Within DFT (r2SCAN), Ba$_{2}$CaS$_{2}$Se$_{2}$Sr [P2/m] is found to have an atomic volume of 30.8 Å^3/atom. Within HISS+SOC, the (100) surface of BaMgAuGa2 [Imm2] (6.7 Å film) is found to have a calculated band-gap energy of 0.00 eV. Within hybrid DFT (HSE06), SrLaCoH6 [F-43m] is found to have a magnetization M of 0.22 Bohr magnetons per atom. Within DFT (r2SCAN), Zn replacing Ni (site 3 of 5) in BiNi$_{12}$Sn$_{3}$ [P4/mmm] (2.08% Zn-doped) is found to have a length of lattice vector a of 3.728 angstrom, a unit-cell parameter c of 14.79 angstrom, an average distance from the dopant site to its 12 nearest neighbors of 2.632 angstrom and a change in cell volume per atom of 0.496 %. Co replacing Pd in CaGa$_{4}$NiPd$_{2}$ [R$\bar{3}$m] (1 out of 8) was studied in vdW-DF2 (remark: doubtful: it includes the strain energy of another functional's geometry), where its substitutional energy equals 0.66 eV. Within DFT (r2SCAN), AlCa$_{5}$Mg$_{4}$ [P4/mmm] is found to have a formation energy from the elements of -0.11 eV/atom. Within DFT (r2SCAN), Mn replacing Pt in L12 CoPt$_{3}$ (1 out of 24) is found to have a substitutional energy of -0.87 eV. Te substituting for As (next to 4 Al) in GaAl3N2As2 [P3m1] (1 in 8) was studied in hybrid DFT (HSE06) (remark: doubtful: it includes the strain energy of another functional's geometry), where its substitutional energy equals 0.96 eV. Y replacing Sc in AlSc$_{2}$Zn [P4/mmm] (25% Y-doped) was studied in DFT (r2SCAN), where its length of lattice vector a equals 3.397 angstrom, its unit-cell parameter c equals 6.898 angstrom, its average distance from the dopant site to its 14 nearest neighbors equals 3.195 angstrom and its change in cell volume per atom equals 5.220 %. A film, in (110) orientation, of F$_{2}$Mg (thickness t ≈ 10 Å) was studied in TASK (remark: doubtful), where its calculated band-gap energy equals 9.00 eV. Within DFT (r2SCAN), the Al$_{2}$AsP (100) surface [Pmn2$_{1}$] (d$_{slab}$ = 3.9 Å) is found to have an E$_{surf}$ of 0.73 J m⁻². Ru$_{5}$V$_{3}$ [Pbam] was studied in DFT (LDA), where its electronic density of states near the Fermi level (within about 0.4 eV) equals 0.623 states/eV per atom. A neutral Al monovacancy in AlTi [I4$_{1}$/amd] (supercell size: 36 atoms) was studied in PBEsol+DMFT, where its largest paramagnetic-state d-shell local moment at long times equals 0.220 μ_B and its instantaneous d-shell moment (maximum over sites) equals 1.678 μ_B. BiZr [P4/nmm] was studied in PET-OMAD-S (machine-learned potential), where its formation energy from the elements equals -0.43 eV/atom. The (100) surface of Fe3Pt4Ni2 [C2/m] (7.8 Å film) was studied in hybrid DFT (HSE06), where its calculated band-gap energy equals 0.00 eV. Within hybrid DFT (HSE06), the (010) surface of Y7Pd2S2 [Imm2] (14.9 Å film) (remark: doubtful: it includes the strain energy of another functional's geometry) is found to have an E$_{surf}$ of 1.41 J m⁻². A 2D sheet of Ge$_{2}$SeTe [Pmc2$_{1}$] (number of layers: 1) was studied in DFT (LDA) (remark: doubtful: it includes the strain energy of another functional's geometry), where its formation energy from the elements equals 0.01 eV/atom. Within DFT-PBEsol, the Mo$_{2}$Si$_{6}$W (001) surface [Fmmm] (d$_{slab}$ = 6.8 Å) is found to have an electronic density of states near the Fermi level (within about 0.2 eV) of 0.612 states/eV per atom. CGe$_{2}$PbSi$_{6}$ [Cm] was studied in PET-MAD-S 1.6 (machine-learned potential), where its polycrystalline shear wave velocity equals 3.395 km/s and its θ$_{D}$ from elastic constants equals 415.1 K. Within r²SCAN-L, Lu replacing Pd in PdSe$_{2}$ [Pbca] (1 out of 8) (remark: doubtful: it includes the strain energy of another functional's geometry) is found to have a substitutional energy of -2.71 eV. Within r²SCAN+D3(BJ), ClSV [C2/m] is found to have a formation energy from the elements of -1.33 eV/atom. A 2D sheet of CrISe [Pmmn] (layer count 3) was studied in hybrid DFT (HSE06), where its magnetization M equals 1.00 Bohr magnetons per atom. Ga substituting for In (site 4 of 6) in In8P5As3 [Cm] (6.25% Ga) was studied in DFT (r2SCAN), where its calculated largest E$_{g}$ near the Fermi energy equals 0.655 eV and its calculated E$_{LUMO}$ − E$_{HOMO}$ equals 0.655 eV. Mo substituting for Hf in Hf2NiAl3 [P63/mmc] (1 in 12) was studied in optB86b-vdW (remark: doubtful: it includes the strain energy of another functional's geometry), where its substitutional energy equals 0.42 eV. Within DFT (r2SCAN), a neutral Rh-on-Au antisite (5-fold site) in Ca2RhAu3Ga4 [P-4m2] (30-atom cell) is found to have an electronic density of states near the Fermi level (within about 0.4 eV) of 0.418 states/eV per atom. Within HSEsol, CMgN$_{2}$ [R$\bar{3}$m] is found to have a calculated largest E$_{g}$ near the Fermi energy of 4.978 eV and a calculated E$_{LUMO}$ − E$_{HOMO}$ of 4.978 eV. Within HSE12s, the AgZn$_{4}$ (001) surface [C2/m] (d$_{slab}$ = 16.5 Å) (remark: doubtful: it includes the strain energy of another functional's geometry) is found to have an E$_{surf}$ of 0.87 J m⁻². RuIr2Co [I-4m2] was studied in BLYP, where its electronic density of states near the Fermi level (within about 0.4 eV) equals 1.267 states/eV per atom. P substituting for As (next to 4 Al) in GaAl2As3 [P63mc] (1 in 24) was studied in hybrid DFT (HSE06), where its calculated largest E$_{g}$ near the Fermi energy equals 1.858 eV and its calculated E$_{LUMO}$ − E$_{HOMO}$ equals 1.858 eV. the GePt$_{2}$Sr (10$\bar{1}$0) surface [P6$_{3}$/mmc] (d$_{slab}$ = 7.5 Å) was studied in DFT (r2SCAN) (remark: doubtful), where its electronic density of states near the Fermi level (within about 0.2 eV) equals 0.511 states/eV per atom. Zr replacing Ti in MnSe$_{4}$TiV [P1] (1 out of 4) was studied in DFT (r2SCAN), where its substitutional energy equals -0.63 eV. Within MS-PBEl, the (010) surface of SrTaF7 [P21/m] (7.2 Å film) is found to have a VBM depth below vacuum of 9.39 eV.